{"formula": "SiO2(101) (α-cristobalite, 4.9 single silanols/nm²)", "case": "reaction O-H* + SiCl4 + MeNH2 → O-SiCl3* + MeNH2·HCl (first ligand exchange), 1.63 nm² cell", "xc": "HSE06-D3(BJ)//r2SCAN+rVV10", "calculated thin-slab band gap including surface states before the reaction [eV]": 7.75, "ε_HOMO of the starting slab relative to the vacuum level [eV]": -9.19, "vacuum-referenced LUMO level of the slab prior to the reaction [eV]": -1.44, "calculated thin-slab E_g including surface states after reaction and desorption of any gaseous byproduct [eV]": 7.53, "energy of the slab's highest occupied state with respect to vacuum after reaction and desorption of any gaseous byproduct [eV]": -8.99, "energy of the slab's lowest unoccupied state relative to the vacuum level after reaction and removal of any gas-phase product [eV]": -1.46}
{"formula": "the gas-phase ion-pair formation e⁻ + Co(CO)(NO)(NMe3) → Co(CO)(NO)⁻ + NMe3⁺ + e⁻", "xc": "B2GP-PLYP-D3(BJ)//ωB97X-D3(BJ)", "remark": "not checked against measurements", "0 K thermochemical limit for the reaction [eV]": 7.20}
{"formula": "InAlP2", "sg": "P-4m2", "case": "substitutional arsenic impurity at the aluminum site", "xc": "DD-RSH-CAM", "charge-state transition level (2+/+) referenced to the VBM [eV]": 0.82, "charge-state transition level (2+/+) under the CBM [eV]": 1.56, "charge-state transition level (+/0) referenced to the VBM [eV]": 1.16, "charge-state transition level (+/0) under the CBM [eV]": 1.21, "charge-state transition level (0/-) referenced to the VBM [eV]": 2.12, "charge-state transition level (0/-) under the CBM [eV]": 0.25}
{"formula": "isolated Sc atom on substrate-free 1T-HfSe2 single layer with a cross-layer Se vacancy pair on nearest-neighbour top and bottom sites", "xc": "RPBE on r2SCAN+rVV10 geometries", "remark": "the same calculation in r2SCAN+rVV10 missed its lab check; the empty opening is metastable", "binding strength at the deepest site, measured from the isolated atom (positive if bound) [eV]": 3.59, "energy at the most stable site relative to an adatom on the pristine sheet [eV]": 0.00}
{"formula": "HF-mediated Mo–O bond scission in the MoO3 model cluster MoO2(OH)-OMoO2OH in water", "case": "3 further explicit waters, etchant at 1 mol/L, a path on which the metal first binds the new group", "xc": "DLPNO-CCSD(T)/CBS//B3LYP-D4 plus ωB97M-V/SMD solvation", "remark": "this method missed its lab check; includes the metal's uptake of water; the metal may hold too few waters; forms with a further bridge, which can be much lower, were left out", "Gibbs free energy of the reactant complex relative to the separated reactants at 25 °C [kJ/mol]": 2.3, "G(TS2) − G(separated reactants) for Mo–O bond breaking with H transfer at 25 °C [kJ/mol]": 18.8, "product-complex free energy at 25 °C, referenced to the free reactants [kJ/mol]": 3.9}
{"formula": "fluorinated α-phase Al2O3(0001) with 15.3 F per square nanometre", "case": "ligand transfer F* + TiCl4 → Cl* + TiFCl3, which hands Cl to a top Al atom (originally bonded to 3 O and 3 F; already with 1 Cl in place of as many F), 1.37 nm² cell", "xc": "rev-vdW-DF2//r2SCAN+rVV10", "remark": "not checked against measurements; a surface atom is also pulled from its site; the product has a lower form", "E_rxn, isolated reactants to isolated products [eV]": 1.91, "desorption energy of the volatile product [eV]": 0.49}
{"formula": "step Al(CH2CHCH2)* → Al* + CH2CHCH2* on the Al-terminated NiAl(100) face", "xc": "optB88-vdW//rev-vdW-DF2", "remark": "the same calculation in rev-vdW-DF2 missed its lab check; the saddle has no imaginary mode on a rigid slab; the barrier may be too low, as DFT didn't follow the whole path", "activation energy from the adsorbed reactant [eV]": 0.25}
{"formula": "the reaction MoOCl3* → MoCl3* + O* on Mo(110) precovered with 7.1 CH3 per nm²", "case": "1.12 nm² cell", "xc": "rev-vdW-DF2", "remark": "the saddle has no imaginary mode on a rigid slab; the layer rearranges into a higher form than its reference, and a lower one may exist; further bonds break past the saddle", "transition-state Mo–O bond length for the bond being broken [Å]": 3.16, "total net Bader charge of the adsorbed species in the TS geometry [e]": -1.82, "ZPE correction to the forward barrier [eV]": 0.00}
{"formula": "aqueous acid attack by H3O⁺ on cluster-modeled SiGe (SiH2(OH)-GeH3) with hydrolytic Si-Ge bond rupture", "case": "3 further explicit waters, etchant at 1 mol/L, direct path with no adduct", "xc": "PBE0-D3(BJ)/SMD//B3LYP-D4", "remark": "this method missed its lab check; the change with temperature is unreliable; probably too high, as the hydronium must stay beside the bond; ωB97M-V's barriers for Ge and SiGe are far above those from measured etch rates", "log10 of the reaction rate per bond in 1/s from the Eyring equation at 80 °C with 1 M etchant": -8.1, "log10 of the reaction rate per bond in 1/s from the Eyring equation at 160 °C with 1 M etchant": -6.0}
{"formula": "amorphous Ga-Zn oxide (Ga:Zn = 2:1)", "case": "O atom (bonded to 3 Ga and 1 Zn; 3.31 Å from the defect) at an O vacancy (charge +2; the missing O was bonded to 2 Ga and 1 Zn; nearest metals Ga at 1.9 Å, Ga at 2.2 Å, Zn at 2.5 Å, Ga at 3.4 Å and Ga at 3.5 Å)", "xc": "LAK on r2SCAN geometries", "remark": "such values missed their lab check; a learned potential made the glass", "electric quadrupole coupling constant C_Q of the O-17 nucleus [MHz]": 2.22}
{"formula": "amorphous multicomponent oxide with In, Ga and Zn cations in a mole ratio of 3:2:1", "case": "O atom (bonded to 2 In and 1 Ga at 1.86 to 2.12 Å), defect-free, quenched sample 3", "xc": "LAK on r2SCAN geometries", "remark": "such values missed their lab check; a learned potential made the glass", "electric quadrupole coupling constant C_Q of the O-17 nucleus [MHz]": 5.65}
{"formula": "sphalerite-structure ZnS:Ca (25 at.% of cations)", "case": "stress-free, one quasi-random Zn36Ca12S48 cell", "xc": "r2SCAN+rVV10", "remark": "the same calculation in HSE06 missed its lab check", "calculated E_g (counting any defect levels) [eV]": 2.68}
{"formula": "Zn on graphene (one adsorbed atom)", "case": "unreacted with the surface", "xc": "DFT-PBEsol", "remark": "the same calculation in r2SCAN+rVV10 missed its lab check", "atomic binding energy to the surface, referenced to the atom in vacuum (positive if bound) [eV]": 0.05}
{"formula": "amorphous GaZnO_x (Ga/Zn = 1/2)", "case": "O atom (neighbours Ga at 1.89 Å (which has 4 O), Ga at 1.92 Å (4 O), Zn at 2.07 Å (4 O), Zn at 2.25 Å (4 O)), defect-free, quenched sample 2, 1 eV broadening, energy scale calibrated to ZnO's measured peak", "xc": "r2SCAN with half a core hole", "remark": "such values missed their lab check; a learned potential made the glass", "oxygen K-edge XAS onset (0.25 Mb cross-section threshold) [eV]": 532.82, "normalized first moment of the O K-edge XAS spectrum over 528–548 eV [eV]": 538.93, "energy position of peak 1 of 2 in the O K-edge X-ray absorption near-edge structure [eV]": 535.2, "hν at the 2nd of 2 O K-edge absorption maxima [eV]": 545.3}
{"formula": "bare Ge(100), with buckled dimers (p(2×2))", "case": "C atom (bonded to 2 O and C, and to Ge of the surface) of intact adsorbed CF3COOH, coverage 0.78 per nm²", "xc": "r2SCAN on r2SCAN+rVV10 geometries", "ground-state partial charge on C from Bader analysis [e]": 0.95, "Bader charge of C with the core hole (hole charge included) [e]": 0.00, "Bader electron gain ΔN of the adsorbate in response to core ionization (overestimates the transferred charge)": 0.58}
{"formula": "unsupported 6-cation-layer HfO2 (111) slab cleaved from the monoclinic P21/c phase", "case": "bare, doped with 1 Si for Hf per 49 Å² cell, dopants in the second cation layer", "xc": "r2SCAN+rVV10", "remark": "not checked against measurements", "Si solution energy E_sol (α-cristobalite as source, monoclinic HfO2 as by-product) [eV per Si]": 1.543, "doping-induced change in the vacuum level difference (dopant-side surface minus opposite surface) [eV]": -0.03}